Simulation summary

| formula | space group | functional | volume per atom [A^3/atom] |
|---|---|---|---|
| PbSn₄SeTe₄ | I4mm | PET-MAD-S 1.6 (machine-learned potential) | 32.2 |